First-principles data

Formula  Space group  System  Functional  Remark  Dissolution energy of Os from bulk Os (Mo-rich) [eV]  Dissolution energy of Os from bulk Os (C-rich) [eV]
hexagonal MoC  P-6m2, hexagonal  substitutional osmium on the molybdenum site (Os_Mo), element-rich limits at μi = μi(pure element) or where a vacancy formation energy reaches zero, other compounds neglected  DFT-r2SCAN  not checked against measurements  0.82  0.39